Calculations on MgPb$_{2}$Se$_{2}$Te (space group P$\bar{3}$m1) (+2.4% strain along [0001], no Poisson relaxation) with LDA yield a mean electron effective mass of 0.21 electron masses. With PBEsol, we obtain for ordered Sn$_{0.2}$Si$_{0.8}$C (space group R3m) a mean electron effective mass of 0.37 electron masses. With LDA, we obtain for Ga$_{2}$LaO$_{6}$Y (space group P4/mmm) a mean electron effective mass of 0.56 electron masses. With PBEsol, we obtain for AlGa$_{2}$O$_{6}$Sc (space group Cm) a mean electron effective mass of 0.36 electron masses. With r2SCAN, we obtain for As$_{2}$BGa$_{2}$Sb (space group P3m1) a mean electron effective mass of 0.20 electron masses. Calculations on BaZnF$_{4}$ (barium zinc fluoride) (space group Cmc2$_{1}$) with AM05 yield a mean electron effective mass of 0.52 electron masses. With r2SCAN, we obtain for CdMnS2 (space group Cm) a mean electron effective mass of 0.23 electron masses. Calculations on Mg3CdZn2O6 (space group P3m1) with r²SCAN+D4 yield a mean electron effective mass of 0.33 electron masses.